{"compound": "RbCs2Ge2Br7", "space_group": "C2/m", "system": "germanium interstitial (Ge(i))", "method": "r²SCAN+rVV10 with HSE06 band edges", "remark": "further charges may be stable", "zero-phonon line (ZPL) for hole capture at q = +1 [eV]": 0.65, "Franck-Condon shift dFC for capture of a hole by a center of charge +1 [eV]": 1.36, "⟨ħω⟩ (h⁺ capture, initial q = +1) [meV]": 8, "lower bound on the Huang–Rhys factor S for hole capture in charge state +1": 181.1, "classical barrier for nonradiative hole capture in charge state +1 [eV]": 0.09}